Computed values

Co2Al5 (space group P63/mmc), V substituting for Al (next to 6 Al and 6 Co), 1 in 20 by WC → density of states within about 0.4 eV of the Fermi level 0.354 states/eV per atom
NbW3Mo2C3 (space group P3m1), manganese replacing niobium, 1 in 4 by r2SCAN meta-GGA → lattice constant a 3.050 Å, lattice constant c 14.02 Å, mean distance from the doped site to its 3 nearest neighbours 1.986 Å, change in volume per atom -1.461 %
Ca2Co4Ge3P (space group P4mm), neutral germanium-on-phosphorus antisite, 40-atom cell by GAM → density of states within about 0.4 eV of the Fermi level 0.610 states/eV per atom, spin polarisation near the Fermi level 6.57 %, net spin moment of the cell 2.952 μB, largest spin moment on one atom 0.413 μB
Ca3Hf2TaN6 (space group C2/m) by PET-OMat-S (machine-learned potential) (remark: without LO-TO splitting) → top optical phonon 600 cm⁻¹
ordered SrZnGe0.5Sn0.5 (space group P-6m2), (11-20) surface, 6.7 Å film by GGA-PBEsol → density of states within about 0.2 eV of the Fermi level 0.609 states/eV per atom
Ge5Si3C2 (space group Imm2), (100) surface, 5.4 Å film by DFT-LDA (remark: doubtful: the cells may differ in a second way, such as a distortion that only some of them made, so their differences needn't come from the stated change) → density of states within about 0.2 eV of the Fermi level 0.362 states/eV per atom
ordered ZnGe0.5Si0.5N2 (space group I-42m), carbon replacing nitrogen, 1 in 16 by GGA-PBEsol (remark: doubtful: the k-mesh, or the interpolation on it, may be too coarse) → net spin moment of the cell 0.500 μB, largest spin moment on one atom 0.163 μB
RaN2 (space group C2/c), (010) surface, 4.5 Å film by HSE06 hybrid DFT → density of states within about 0.2 eV of the Fermi level 0.354 states/eV per atom
Nb4NiInC2 (space group P-6m2), neutral interstitial oxygen, 32-atom cell, from the pure elements by DFT-LDA (remark: doubtful: it includes the strain energy of another functional's geometry) → defect formation energy -2.09 eV
Al2ScCd (space group I4/mmm) by GGA-PBEsol → energy of formation -0.34 eV per atom
WS2O (space group P6/mmm) by vdW-DF2 → density of states within about 0.4 eV of the Fermi level 0.380 states/eV per atom
CsZnInP2 (space group C2/m), (010) surface, 8.3 Å film by HSE06 hybrid DFT → electron affinity 2.72 eV
SnGeSiO6 (space group P312) by HSE06 hybrid DFT → lattice constant a 4.753 Å, lattice constant c 4.397 Å, density 6.088 g/cm³, mean distance to the nearest neighbour 1.824 Å, shortest distance between two atoms 1.781 Å
ZrSi2 (space group C2/c), In substituting for Zr, 1 in 10 by r2SCAN meta-GGA → lattice constant a 3.702 Å, lattice constant b 15.16 Å, lattice constant c 3.657 Å, mean distance from the doped site to its 10 nearest neighbours 2.914 Å, change in volume per atom 2.118 %
CrCo2 (space group Cmcm), (010) surface, 12.8 Å film by GGA-PBEsol → density of states within about 0.2 eV of the Fermi level 1.176 states/eV per atom, spin polarisation near the Fermi level -7.60 %, largest spin moment on one atom 1.011 μB
As2Se3, sulfur replacing selenium (3-fold site) in a sheet, 1 in 27 by r2SCAN meta-GGA → lattice constant a 3.768 Å, height between the outermost atoms 6.525 Å, mean distance from the doped site to its 3 nearest neighbours 2.491 Å, change in area per atom -0.325 %
quaternary Heusler CrFeCoGa, molybdenum replacing chromium, 1 in 8 by r2SCAN meta-GGA (remark: doubtful) → density of states within about 0.4 eV of the Fermi level 0.463 states/eV per atom, spin polarisation near the Fermi level 59.42 %, net spin moment of the cell 15.81 μB, largest spin moment on one atom 2.683 μB
Nb2GaC MAX phase (space group P63/mmc), Si substituting for C, 1 in 8 by DFT-LDA → density of states within about 0.4 eV of the Fermi level 0.453 states/eV per atom
RbMnCl2Br (space group I4/mcm), neutral vacancy on the bromine sublattice, 30-atom cell by SOGGA (remark: doubtful) → net spin moment of the cell 0.002 μB, largest spin moment on one atom 4.215 μB
NbPd2Al (space group P4/mmm), mercury replacing aluminum, 1 in 8 by HSE06 hybrid DFT → substitution energy 2.17 eV
Ti3Ru3Ni2Al2 (space group Amm2), (010) surface, 6.2 Å film by r2SCAN meta-GGA → surface energy 2.36 J/m²
RbTlS (space group P3m1) by BLYP+D3 → calculated band gap 1.56 eV
SrFeO2Cl (space group C2/m), neutral interstitial hydrogen, 30-atom cell, from the pure elements by r2SCAN meta-GGA (remark: not the ground state) → defect formation energy 0.16 eV
SrCuAl2 (space group R-3m), zirconium replacing strontium, 1 in 8 by r2SCAN meta-GGA → density of states within about 0.4 eV of the Fermi level 0.498 states/eV per atom
ordered Cs0.5Rb0.5Na2As0.75P0.25 (space group Fmm2) by SevenNet-0 (machine-learned potential) (remark: doubtful: it relaxed to a cell whose proportions differ from the given one's by over 8%) → transverse speed of sound in a polycrystal 1.726 km/s, elastic Debye temperature 175.5 K
Fe2Ni9Cu (space group P4/mmm), neutral copper-on-iron antisite, 48-atom cell by r2SCAN meta-GGA → density of states within about 0.4 eV of the Fermi level 0.736 states/eV per atom, spin polarisation near the Fermi level -61.59 %, net spin moment of the cell 44.25 μB, largest spin moment on one atom 3.091 μB
Ag2CdSiSe2Te2 (space group Fmm2), (110) surface, 15.1 Å film by r2SCAN meta-GGA → electron affinity 4.20 eV
Ba2YO3F (space group P4/nmm), (100) surface, 8.7 Å film by HSE12s → calculated band gap 3.80 eV
ScNiP (space group Pnma), (010) surface, 5.6 Å film by r2SCAN meta-GGA → mean distance to the nearest neighbour 2.381 Å, distance between the film's outermost nuclei 3.882 Å, shortest distance between two atoms 2.190 Å
La6Co2N (space group C2/m), (010) surface, 7.7 Å film by WC (remark: doubtful: it includes the strain energy of another functional's geometry) → surface energy 0.87 J/m²
Rh5Pt3 (space group P4/mmm), (110) surface, 7.7 Å film by PET-OMAD-S (machine-learned potential) → surface energy 2.45 J/m²
ordered Mg0.5Zn0.375Cd0.125Te (space group C2) by GGA-PBEsol → mean electron mass 0.13 electron masses